[r2SCAN-D4//ωB97X-D3(BJ)] gas-phase dissociative electron attachment e⁻ + Si(OMe)3(Me-amd) → Si(OMe)2(Me-amd) + OCH3⁻, Me-amd: N,N'-dimethylacetamidinato (remark: not checked against measurements): thermochemical threshold E_th(0 K) = 3.04 eV
[HSE06] α-quartz O2Si [P3221], rhenium replacing silicon, charge 0, spin 1/2, about C2 symmetry, nucleus: O with 1 Si at 1.62 Å and 1 Re at 1.89 Å, 1.89 Å from the atom with the most spin, mean of 2 alike: ¹⁷O A-tensor eigenvalue of smallest magnitude = 7.20 MHz, intermediate-magnitude principal value of the ¹⁷O hyperfine tensor = 12.3 MHz, oxygen-17 hyperfine interaction tensor eigenvalue farthest from zero = -25.0 MHz, core-polarisation term of the isotropic ¹⁷O HFCC = 6.45 MHz
[HSE06] HfO4Zr [Pc], carbon replacing oxygen, 2Hf+2Zr-coordinated O site (mean 2.19 Å), net spin polarization 1 μB in the +5 charge state and 0 μB in the +4 charge state (remark: it has rearranged away from the named sites; one charge is never the lowest (negative U); an unsure charge correction; a lower structure may be missing; such barriers missed their lab check, and real ones can be far lower): non-radiative electron-capture barrier by Marcus theory, starting from charge state +5 = 0.83 eV
[r2SCAN on HSE06 geometries] anatase O2Ti, aluminum–fluorine defect pair (Al_Ti–F_O), charge +1, spin 1/2, about C1 symmetry, nucleus: O with 3 Ti at 1.92 to 1.99 Å, 2.73 Å from the atom with the most spin (remark: a lower, rearranged state exists): ¹⁷O nuclear quadrupole coupling e²Qq/h = -1.00 MHz, site spin magnetisation (Voronoi-cell integration) = 0.046 electrons
[RPBE ΔSCF on r2SCAN+rVV10 geometries] clean (111) surface of copper, C atom (bonded to 3 H and Si; one of 2 alike) of intact adsorbed SiH2Me2, adsorbed at an areal density of 1.14/nm² (remark: not checked against measurements): core-level C 1s binding-energy shift (relative to C bonded to 3 H and Si in gaseous SiH2Me2, after adding the adsorbate-free surface's work function) = -1.43 eV
[optB88-vdW//rev-vdW-DF2] the reaction CC(O)CHC(C)O* → CCCHC(C)O* + O* on Al/Cu-terminated η2-CuAl(001) (axes b < c < a) (remark: the same calculation in rev-vdW-DF2 missed its lab check; the surface itself rearranges): forward activation barrier from the adsorbed reactant = 0.77 eV
[ωB97X-D3(BJ)] bimolecular gas-phase insertion step SiCl2 + Nb(CH3)3Cl2 → Nb(SiCl3)(CH3)3Cl: internuclear distance R(Nb-Cl) of the ruptured bond in the reaction product = 4.02 angstrom, Mayer bond index for the cleaved Nb-Cl bond in the product = 0.03, r(Nb–Si) for the bond formed in the product = 2.56 angstrom, Mayer bond order (MBO) of the newly formed Nb–Si bond in the product = 0.94, r(Si–Cl) for the bond formed in the product = 2.06 angstrom, Mayer bond order (MBO) of the newly formed Si–Cl bond in the product = 1.16
[HSE06] diamond (C), substitutional silver dopant, charge -2, spin 1/2, about Cs symmetry, nucleus: C with 4 C at 1.49 to 1.56 Å, 1.49 Å from the atom with the most spin, mean of 3 alike: A_iso(¹³C) = -18.7 MHz, dipolar ¹³C hyperfine coupling constant T (A∥ = a_iso + 2T) = -0.53 MHz, site spin magnetisation (Voronoi-cell integration) = -0.004 electrons, spin-up minus spin-down s occupation in the atom's PAW sphere = -0.003 electrons, p-orbital spin population in the atom's PAW sphere = -0.012 electrons